DFT-LDA gives Ca2Ni4AlGa3 [C222] (remark: doubtful: it includes the strain energy of another functional's geometry) a mixing energy relative to CaNi2Ga2 and CaNi2Al2 in the I4/mmm structure of -0.343 meV per atom.
DFT-LDA predicts that orthorhombic ordered CaNi2Al1.5Ga0.5 [C222, No. 21] (remark: doubtful: it includes the strain energy of another functional's geometry) has a mixing energy relative to CaNi2Ga2 and CaNi2Al2 in the I4/mmm structure of -0.634 meV per atom.